Simulation summary

crystal, symmetry, method, energy separation ΔE to the next valence band [eV]
PdZr2S4, Cm, r2SCAN meta-GGA, 0.05
ErNa2ScTe4, "P2/m, #10", r2SCAN+rVV10, 0.00
CaHfO12S3, "R3c, #161", r2SCAN meta-GGA, 0.00
Ba3Cl2O5Tb2, "I4/mmm, #139", r2SCAN meta-GGA, 0.00
C8H14INO2Si, "P21, #4", r2SCAN+rVV10, 0.00
Ir3Si7, Im-3m, r2SCAN meta-GGA, 0.00
F6HgInLi, "P42nm, #102", r2SCAN meta-GGA, 0.00
F6LaRh, "Fm-3m, #225", r2SCAN meta-GGA, 0.00